r2SCAN meta-GGA predicts that ordered AgAlTe0.5S1.5 in #5 has a position of the hole polaron level relative to the valence band edge of 0.36 eV and a stabilisation energy of the self-trapped hole relative to the delocalised hole of 0.075 eV.
r2SCAN meta-GGA gives Mg4ZnO5 in I4/m a position of the hole polaron level relative to the valence band edge of 1.22 eV and a stabilisation energy of the self-trapped hole relative to the delocalised hole of 0.491 eV.
r2SCAN meta-GGA predicts that Li3ScO3 in #148 has a position of the hole polaron level relative to the valence band edge of 1.67 eV and a stabilisation energy of the self-trapped hole relative to the delocalised hole of 0.496 eV.
r2SCAN+rVV10 predicts that Ca4NCl5 in #12 has a position of the hole polaron level relative to the valence band edge of 1.51 eV and a stabilisation energy of the self-trapped hole relative to the delocalised hole of 0.659 eV.
r2SCAN+rVV10 gives Ba2ZnO3 in #15 a position of the hole polaron level relative to the valence band edge of 0.82 eV and a stabilisation energy of the self-trapped hole relative to the delocalised hole of 0.37 eV.
r2SCAN meta-GGA predicts that CuGa5Te8 in P-42m has a position of the hole polaron level relative to the valence band edge of 0.09 eV and a stabilisation energy of the self-trapped hole relative to the delocalised hole of 0.028 eV.
r2SCAN meta-GGA gives SnB4O7 in Pmn21 a position of the hole polaron level relative to the valence band edge of 1.80 eV and a stabilisation energy of the self-trapped hole relative to the delocalised hole of 0.60 eV.
r2SCAN meta-GGA predicts that Zn3Al2Se6 in #146 has a position of the hole polaron level relative to the valence band edge of 0.55 eV and a stabilisation energy of the self-trapped hole relative to the delocalised hole of 0.08 eV.
r2SCAN meta-GGA predicts that alpha-B2O3 has a position of the hole polaron level relative to the valence band edge of 2.21 eV and a stabilisation energy of the self-trapped hole relative to the delocalised hole of 0.83 eV.
r2SCAN meta-GGA predicts that LaYO2(O2) in #8 has a position of the hole polaron level relative to the valence band edge of 2.18 eV and a stabilisation energy of the self-trapped hole relative to the delocalised hole of 0.955 eV.
r2SCAN meta-GGA gives RbHfF5 in #64 a position of the hole polaron level relative to the valence band edge of 5.46 eV and a stabilisation energy of the self-trapped hole relative to the delocalised hole of 2.23 eV.
r2SCAN meta-GGA predicts that SrAl2O4 in P21 has a position of the hole polaron level relative to the valence band edge of 2.46 eV and a stabilisation energy of the self-trapped hole relative to the delocalised hole of 1.027 eV.
r2SCAN meta-GGA gives Na2ReO3 in #193 a position of the hole polaron level relative to the valence band edge of 1.43 eV, a stabilisation energy of the self-trapped hole relative to the delocalised hole of 0.59 eV and a STH level depth on oxygen of 0.00 eV.
r2SCAN+rVV10 gives CaC2O2N2 in #161 a position of the hole polaron level relative to the valence band edge of 1.21 eV and a stabilisation energy of the self-trapped hole relative to the delocalised hole of 0.492 eV.
r2SCAN meta-GGA predicts that CsNaSi2O5 in #33 has a position of the hole polaron level relative to the valence band edge of 2.65 eV and a stabilisation energy of the self-trapped hole relative to the delocalised hole of 1.213 eV.
r2SCAN meta-GGA gives beta-ZrMo2O8 a position of the hole polaron level relative to the valence band edge of 1.62 eV and a stabilisation energy of the self-trapped hole relative to the delocalised hole of 0.527 eV.
r2SCAN meta-GGA gives pyrochlore Y2Ti2O7 a position of the hole polaron level relative to the valence band edge of 1.38 eV, a stabilisation energy of the self-trapped hole relative to the delocalised hole of 0.42 eV and a STH level depth on oxygen of 1.38 eV.
r2SCAN meta-GGA predicts that CaO3 in #41 has a position of the hole polaron level relative to the valence band edge of 1.96 eV and a stabilisation energy of the self-trapped hole relative to the delocalised hole of 0.721 eV.
r2SCAN meta-GGA predicts that LiSrBS3 in Pnma has a position of the hole polaron level relative to the valence band edge of 1.63 eV and a stabilisation energy of the self-trapped hole relative to the delocalised hole of 0.57 eV.
r2SCAN meta-GGA predicts that La3Al5O12 garnet has a position of the hole polaron level relative to the valence band edge of 1.84 eV and a stabilisation energy of the self-trapped hole relative to the delocalised hole of 0.449 eV.
r2SCAN meta-GGA predicts that LiScO2 in I41/amd has a position of the hole polaron level relative to the valence band edge of 1.51 eV, a stabilisation energy of the self-trapped hole relative to the delocalised hole of 0.43 eV and a STH level depth on oxygen of 1.51 eV.
r2SCAN+rVV10 predicts that K2BaBr6 in #2 has a position of the hole polaron level relative to the valence band edge of 2.26 eV, a stabilisation energy of the self-trapped hole relative to the delocalised hole of 0.92 eV and a hole polaron hopping barrier of 0.368 eV.
r2SCAN meta-GGA predicts that Rb2Ti4O9 in #12 has a position of the hole polaron level relative to the valence band edge of 2.14 eV and a stabilisation energy of the self-trapped hole relative to the delocalised hole of 0.85 eV.
r2SCAN+rVV10 predicts that BaSr2I6 in #15 has a position of the hole polaron level relative to the valence band edge of 1.96 eV and a stabilisation energy of the self-trapped hole relative to the delocalised hole of 0.695 eV.
r2SCAN meta-GGA gives Ra2MoO5 in #1 a position of the hole polaron level relative to the valence band edge of 1.50 eV, a stabilisation energy of the self-trapped hole relative to the delocalised hole of 0.69 eV and a STH level depth on oxygen of 1.50 eV.
r2SCAN+rVV10 predicts that C3AsN3F8 in #15 has a position of the hole polaron level relative to the valence band edge of 1.84 eV and a stabilisation energy of the self-trapped hole relative to the delocalised hole of 0.811 eV.
r2SCAN+rVV10 gives NH4PbI3 in #62 a position of the hole polaron level relative to the valence band edge of 0.95 eV and a stabilisation energy of the self-trapped hole relative to the delocalised hole of 0.128 eV.